DFT results

AgSc3N [Imma] was studied in r2SCAN meta-GGA, where its average interband dielectric loss factor ε″ over the 800–2500 nm band equals 17.